| formula | symmetry | case | method | remark | result |
|---|---|---|---|---|---|
| the aqueous conversion of [Hg(C3H4N2)(H2O)5]²⁺ (distorted octahedral, singlet, ligand bound by 1 ring N, protonated at ring N) to [Hg(C3H4N2)(H2O)3]²⁺ (seesaw, singlet, ligand bound by 1 ring N, protonated at ring N) | - | balanced by liquid water; ligand, in any protonation state: pyrazole | ωB97M-V/SMD//B3LYP-D4 with no outer waters | not checked against measurements | standard Gibbs energy change at 25 °C 2.7 kJ/mol |
| wurtzite GaN | P63mc, No. 186 | (v_Ga + F_N) complex, charge 0, spin 1/2, about C1 symmetry, nucleus: N with 4 Ga at 1.95 to 1.96 Å, 2.98 Å from the atom with the most spin | r²SCAN on HSE06 geometries | in a test radical the isotropic part was over 25% off the all-electron value | isotropic part of the nitrogen-14 hyperfine tensor 5.09 MHz; ¹⁴N anisotropic hyperfine constant b (A∥ = a + 2b) 2.34 MHz |
| non-crystalline In2O3 | - | In atom (bonded to 5 O at 2.08 to 2.24 Å) (the higher in coupling of 2 such), quenched structure 3, no defects | LAK on r²SCAN geometries | such values missed their lab check, which had only other elements; a learned potential made the glass | ¹¹⁵In C_Q 120 MHz |
| dissociation of adsorbed SiClN(CH3)2 into adsorbed SiN(CH3)2 and Cl on the Co/Si-terminated CoSi(100) surface | - | - | harmonic transition-state theory on RPBE//rev-vdW-DF2 | the saddle has no imaginary mode on a rigid slab; an earlier saddle may be higher | log10 of the rate constant of the forward reaction in s⁻¹ at 200 °C 9.4; log10 of the rate constant of the forward reaction in s⁻¹ at 300 °C 10.2; log10 of the rate constant of the forward reaction in s⁻¹ at 400 °C 10.7 |